Calculated properties

CuCd$_2$InS$_4$ (copper cadmium indium sulfide) [I$\bar{4}$2m], (100) surface, 5.6 Å thin film by DFT (PBEsol) → E$_{vac}$ − E$_{VBM}$ 4.99 eV
wolframite-type scandium tantalate, Mo$_{Ta}$ center, 1 of 4 replaced by DFT (PBEsol) → total spin magnetic moment of the cell 1 Bohr magnetons, largest atomic spin magnetic moment 0.520 Bohr magnetons
CoZnSnO4 [Imma], neutral antisite Sn on the Co sublattice, periodic cell with 28 atoms by r2SCAN+rVV10 (remark: doubtful: the moment doesn't fit the electron count, so bands are partly filled on this k-mesh) → total spin magnetic moment of the cell 7.75 Bohr magnetons, largest atomic spin magnetic moment 2.460 Bohr magnetons
Ti$_2$CGe [R$\bar{3}$m], V$_{C}^{0}$ center, 28 atoms per supercell by HSE06 hybrid DFT → density of states N(E) averaged over approximately E$_F$ ± 0.4 eV 0.398 states/eV per atom
BeHg$_4$Te$_5$ (beryllium mercury telluride) [Cm] by r2SCAN meta-GGA → average volume per atom 33.0 Å³ per atom
Y$_6$FeSn$_2$ intermetallic [P$\bar{6}$2m] by DFT (PBEsol) → polycrystalline shear wave velocity 2.355 km/s, Debye temperature derived from elastic moduli 262.4 K
MgV$_4$O$_{10}$ (magnesium vanadium oxide) [Amm2], W$_{V}$ center (9-fold site), 1 of 12 replaced by DFT-LDA (remark: doubtful: it includes the strain energy of another functional's geometry) → substitutional energy 2.46 eV
TaSnPtS$_6$ (tantalum tin platinum sulfide) [P1], tantalum-site vanadium, 1 of 4 replaced by HSE06 hybrid DFT → spin polarization near E$_F$ -33.13 %, total spin magnetic moment of the cell 2 Bohr magnetons, largest atomic spin magnetic moment 2.247 Bohr magnetons
Mg$_2$ZnNiO$_4$ (magnesium zinc nickel oxide) [Cmmm] by DFT (PBEsol) (remark: not the ground state) → compression modulus 179 GPa
D019 MoCo$_3$, Pb$_{Co}$ center, 1 of 18 replaced by HISS → density of states N(E) averaged over approximately E$_F$ ± 0.4 eV 0.393 states/eV per atom, spin polarization near E$_F$ 10.09 %, total spin magnetic moment of the cell 32.79 Bohr magnetons, largest atomic spin magnetic moment 2.195 Bohr magnetons
TiNbMo2Al12 [I4/mmm], neutral Mo-on-Al antisite (next to 8 Al, 2 Nb and 2 Ti), 32-atom cell by DFT-LDA → density of states N(E) averaged over approximately E$_F$ ± 0.4 eV 0.450 states/eV per atom
TmH$_3$ (thulium trihydride) [P6$_3$/mmc], (10$\bar{1}$1) surface, 8.3 Å thin film by SevenNet-l3i5 (machine-learned potential) → E$_{surf}$ 1.22 J/m²
(100)-oriented AgPbSeF surface [P4/nmm], 12.3 Å thin film by r2SCAN meta-GGA → E$_{vac}$ − E$_{VBM}$ 4.95 eV
GaAl3P3Sb [P3m1], neutral Al vacancy (next to 4 P), 32-atom cell by mTASK (remark: doubtful: the moment doesn't fit the electron count, so bands are partly filled on this k-mesh) → total spin magnetic moment of the cell 1.444 Bohr magnetons, largest atomic spin magnetic moment 0.305 Bohr magnetons
Ag2RhCl6 [R-3], neutral O in an interstitial position, supercell size: 36 atoms, reference: pure elements by MACE-MPA-0 (machine-learned potential) (remark: doubtful: it includes the strain energy of another functional's geometry) → formation energy 2.57 eV
A15 V$_3$Al by optB88-vdW → density of states N(E) averaged over approximately E$_F$ ± 0.4 eV 1.509 states/eV per atom